Crystal	Space group	System	Functional	Result
Ge$_2$SnTe$_4$	C2/m, no. 12	-2.4% (001) biaxial strain, out-of-plane dimension fixed	LDA	mean density of states in a window of roughly ±0.2 eV centred on E$_F$ 0.387 states/eV per atom
Cu$_4$Ag$_3$Pt	Pmm2, no. 25	(010) in-plane biaxial strain of +1.5%	r²SCAN	mean density of states in a window of roughly ±0.2 eV centred on E$_F$ 0.231 states/eV per atom; total energy per atom referenced to zero strain 2.458 meV per atom; average of the two in-plane principal stresses (tension taken as positive) 1.639 GPa
ψ-In$_2$Au$_3$	-	+1.6% (10-10) biaxial strain, out-of-plane dimension fixed	PBEsol	mean density of states in a window of roughly ±0.2 eV centred on E$_F$ 0.281 states/eV per atom; total energy per atom referenced to zero strain 6.352 meV per atom; average of the two in-plane principal stresses (tension taken as positive) 2.927 GPa
CoSc$_2$Mg	P4/mmm, no. 123	-	r²SCAN	mean density of states in a window of roughly ±0.2 eV centred on E$_F$ 0.346 states/eV per atom; mean Fermi speed 4.658 10⁵ m/s; near-E$_F$ spin polarization 73.42 %; Hill-averaged shear modulus G$_H$ 44.37 GPa; Hill Young's modulus E$_H$ 108.3 GPa; elastic constant C$_{11}$ 141.7 GPa
CaP2S4	I4/m	on the lattice of CaB2S4	PBEsol	mean density of states in a window of roughly ±0.2 eV centred on E$_F$ 0.375 states/eV per atom
Al$_2$NiPt$_2$Ru$_3$	P4/mmm, no. 123	sheared by +1.8% between the [001] and [110] axes	mBEEF	mean density of states in a window of roughly ±0.2 eV centred on E$_F$ 0.925 states/eV per atom
SnCuAu$_2$	Fm-3m, no. 225	under 4 GPa	rev-vdW-DF2	mean density of states in a window of roughly ±0.2 eV centred on E$_F$ 0.271 states/eV per atom; mean Fermi speed 8.919 10⁵ m/s
B2 AlRh	-	(001) in-plane biaxial strain of +1.5%	LDA	mean density of states in a window of roughly ±0.2 eV centred on E$_F$ 0.372 states/eV per atom; mean Fermi speed 4.716 10⁵ m/s
Y3SiN	Pm-3m	-	N12	mean density of states in a window of roughly ±0.2 eV centred on E$_F$ 0.535 states/eV per atom; Hill-averaged shear modulus G$_H$ 74.14 GPa; Hill Young's modulus E$_H$ 181.8 GPa; elastic constant C$_{11}$ 233.4 GPa; elastic constant C$_{12}$ 49.41 GPa; elastic constant C$_{44}$ 64.15 GPa
AlGa$_2$CuO$_5$	P3m1, no. 156	-	rev-vdW-DF2	mean density of states in a window of roughly ±0.2 eV centred on E$_F$ 0.432 states/eV per atom
Co4Hf2Si3Ge	Amm2	-	LDA	mean density of states in a window of roughly ±0.2 eV centred on E$_F$ 0.567 states/eV per atom
SrCo3O4	Cmmm	-	PBEsol	mean density of states in a window of roughly ±0.2 eV centred on E$_F$ 0.878 states/eV per atom; near-E$_F$ spin polarization -96.82 %; Hill-averaged shear modulus G$_H$ 38.28 GPa; Hill Young's modulus E$_H$ 101.0 GPa; maximum spin magnetic moment on a single atom 2.060 Bohr magnetons; Hill-averaged Poisson ratio 0.319
Ni$_3$TiSiGe	P-6m2, no. 187	under 6 GPa	WC	mean density of states in a window of roughly ±0.2 eV centred on E$_F$ 0.704 states/eV per atom
Pt2In	I4/mmm	at 15 GPa	PBEsol	mean density of states in a window of roughly ±0.2 eV centred on E$_F$ 0.387 states/eV per atom; mean Fermi speed 7.771 10⁵ m/s; ΔH relative to P63/mmc 46.26 meV per atom
CoBa$_4$	Pm-3m, no. 221	-	MS-B86bl	mean density of states in a window of roughly ±0.2 eV centred on E$_F$ 1.188 states/eV per atom
SnInIrCa	Cmc2$_1$, no. 36	under 2 GPa	r2SCAN+SOC	mean density of states in a window of roughly ±0.2 eV centred on E$_F$ 0.429 states/eV per atom